DFT results

Compound & Symmetry & Method & Result \\
\hline
C10H8O2 & P21 & r2SCAN+rVV10 & nearest neighbours (C–H) 1.08 Å; nearest neighbours (C–O) 1.21 Å; nearest neighbours (C–C) 1.35 Å \\
Ag₅Au₂Zn & Pbam, no. 55 & r²SCAN & nearest neighbours (Au–Zn) 2.77 Å; nearest neighbours (Ag–Ag) 2.84 Å \\
AgAl4 & I4/mmm & r²SCAN & nearest neighbours (Al–Al) 2.82 Å; nearest neighbours (Ag–Al) 2.84 Å \\
Mg₄NiPt₁₅ & P4/mmm, no. 123 & r²SCAN & nearest neighbours (Ni–Pt) 2.72 Å; nearest neighbours (Pt–Pt) 2.72 Å; nearest neighbours (Mg–Pt) 2.77 Å \\
Co(SH)S & P2₁/m, no. 11 & r2SCAN+rVV10 & nearest neighbours (H–S) 1.39 Å; nearest neighbours (Co–S) 2.22 Å \\
La₆CoPd₃ & P2₁/c, no. 14 & r²SCAN & nearest neighbours (La–Co) 2.61 Å; nearest neighbours (La–Pd) 2.90 Å \\
LaFe₁₂B₆ & R3̄m, no. 166 & r²SCAN & nearest neighbours (Fe–B) 2.06 Å; nearest neighbours (La–B) 3.07 Å \\
Gd2TiO5 & Pnma & r²SCAN & nearest neighbours (Ti–O) 1.81 Å; nearest neighbours (Gd–O) 2.25 Å \\